Sr3Cu2Zn2As4 [P-3m1], -1.2% biaxial strain in the (0001) plane by SevenNet-l3i5 (machine-learned potential) => strain-induced change in total energy 2.515 meV per atom, average in-plane stress (tensile positive) -1.487 GPa
cubic Rh7Zn [Fm-3m, no. 225] by HSE => polycrystalline shear modulus in the Voigt-Reuss-Hill approximation 140.4 GPa, VRH Young's modulus 358.2 GPa, C11 404.6 GPa, C12 197.1 GPa, C44 171.9 GPa, ν_VRH 0.276
scheelite LuNbO4 [I41/a], +2.4% biaxial strain in the (001) plane by GGA-PBEsol => mean atomic volume 12.1 Å3/atom
hexagonal MgZrPd [P-62m, no. 189] by HSE => C33 117.8 GPa, C44 40.87 GPa, ν_VRH 0.396, polycrystalline P-wave velocity 4.652 km s⁻¹, shear sound speed (polycrystalline) 1.933 km s⁻¹, Debye temperature ΘD from the average sound velocity 244.2 K